Calculated properties

Within MS1, a neutral Sb-on-Te antisite defect (site 8 of 9) in a sheet of Sc₂Bi₂Sb₂Te₉ (30-atom host supercell) (remark: doubtful) is found to have a workfunction of 5.2 eV.
Within PBEsol, Fe₂MnSnN (P4/mmm) (remark: doubtful) is found to have a formation energy from the elements of -0.2 eV atom⁻¹.
Ba2Zn3In4Ga (C222) was studied in PBEsol, where its electronic density of states near the Fermi level (within about 0.4 eV) equals 0.384 states/eV per atom.
A substitutional Au impurity at the Pd site (site 2 of 4) in YV₂Pd₉ (P4/mmm) (site fraction 1/18) was studied in r2SCAN (remark: doubtful), where its substitution energy equals 0.0 eV.
Pb substituting for Mo in MoPt2 (Cmcm) (1 in 12) was studied in LDA, where its electronic density of states near the Fermi level (within about 0.4 eV) equals 0.624 states/eV per atom.
Within r2SCAN, the neutral Ge vacancy in InGeBr₃ (P-1) (30 atoms per supercell, pure elements as reference) (remark: doubtful: it includes the strain energy of another functional's geometry) is found to have an E_f of -0.9 eV.
Mg₄Pt₂Ag₅Pd (Cm) was studied in r2SCAN, where its mean atomic volume equals 17 Å^3/atom.
The (100) surface of Rh₃Ga (Pmmn) (4.4 Å thick film) was studied in SOGGA (remark: doubtful), where its electronic density of states near the Fermi level (within about 0.2 eV) equals 1.189 states/eV per atom.
Within HSE06, the (110) surface of ordered Cd₀.₅Zn₀.₅S (Pna2₁) (10.3 Å thick film) is found to have a computed VBM–CBM gap of 2.7 eV.
Within WC, the neutral Sc vacancy (11-fold site) in Sc₄RhNi₂ (R-3m) (28-atom host supercell) is found to have an electronic density of states near the Fermi level (within about 0.4 eV) of 0.681 states/eV per atom.
The neutral Se vacancy (6-fold site) in Sn₃Se₄ (R-3m) (supercell of 28 atoms, under selenium-rich conditions) was studied in HSE06 (remark: doubtful: it includes the strain energy of another functional's geometry), where its E_f equals 1.0 eV.
Within r2SCAN, Ti₄AuN₃ (P6₃/mmc) is found to have a formation energy from the elements of -1.6 eV atom⁻¹.
A substitutional Zn impurity at the Al site (5-fold site) in Y₃Ag₃Al₈ (C2/m) (site fraction 1/16) was studied in PBEsol, where its substitution energy equals -0.2 eV.
The (001) surface of FeTeO3F (P21/c) (12.3 Å film) was studied in r2SCAN (remark: not the ground state), where its surface energy per unit area equals 1.3 J/m².
The (100) surface of ZrCoSi₃ (Cmmm) (5.7 Å thick film) was studied in HSE06, where its electronic density of states near the Fermi level (within about 0.2 eV) equals 0.534 states/eV per atom.
Within PET-OMAD-S (machine-learned potential), ordered Mg₀.₅Hg₀.₅Te₀.₂₅Se₀.₇₅ (Pm) is found to have a mean atomic volume of 29 Å^3/atom.
Ta₂MoCo₉ (P-3m1) was studied in MACE-MPA-0 (machine-learned potential), where its wavenumber of the lowest-lying optical phonon at the Brillouin zone centre (negative if imaginary) equals 91.76 cm⁻¹.
The (11-20) surface of Fe₇Co (P-6m2) (4.9 Å thick film) was studied in LDA (remark: doubtful), where its electronic density of states near the Fermi level (within about 0.2 eV) equals 2.250 states/eV per atom.
Within HSE12s, a substitutional Cd impurity at the Ni site in ilmenite NiTiO₃ (R-3) (site fraction 1/8) (remark: not the ground state) is found to have a computed largest spacing between adjacent energy levels near the Fermi level of 4.924 eV, a computed E_LUMO − E_HOMO of 4.924 eV, a net μ_spin per cell of 14 μB and a largest on-site spin moment of 1.802 μB.
TiPtNiZn (I-4m2) was studied in PBEsol+DMFT, where its computed VBM–CBM gap equals 0.0 eV.
Within LDA, a substitutional Ni impurity at the Co site in UCo (I2₁3) (site fraction 1/16) is found to have a substitution energy of 0.2 eV.
Pd substituting for Si in Si2N2O (Cmc21) (1 in 24) was studied in LDA (remark: doubtful: it includes the strain energy of another functional's geometry), where its substitution energy equals 9.2 eV.
Within PBEsol, Tl₂ZnSiTe₄ (I-42m) is found to have a VRH shear modulus G of 15.14 GPa, a Young's modulus (Voigt–Reuss–Hill average) of 38.63 GPa, an elastic constant C11 of 41.15 GPa, an elastic constant C12 of 20.47 GPa and an elastic constant C13 of 18.19 GPa.
The (100) surface of Ba₂ScO₄ (I4/mmm) (4.1 Å thick film) was studied in HSE06 (remark: doubtful: it includes the strain energy of another functional's geometry), where its surface energy per unit area equals 0.7 J/m².